DFT-PBE gives a P-for-Si substitution (P_Si) in 3C-silicon carbide [F-43m] (1 in every 27 substituted) (remark: doubtful) a total spin moment m_s of the cell of 0.296 μB and a maximum site-projected spin moment of 0.003 μB.
DFT-PBEsol predicts that N substituting for O in InGaO3 [R-3] (1 in 24) has a total spin moment m_s of the cell of 1 μB and a maximum site-projected spin moment of 0.841 μB.